DFT results

Q: What does rev-vdW-DF2 give for Cu7GeO8 [No. 8]?
A: The mean radius of the first coordination shell around the copper site is 2.069 Å.

Q: What does r2SCAN give for Cu7AuIn4 [No. 10]?
A: The mean radius of the first coordination shell around the copper site is 2.868 Å.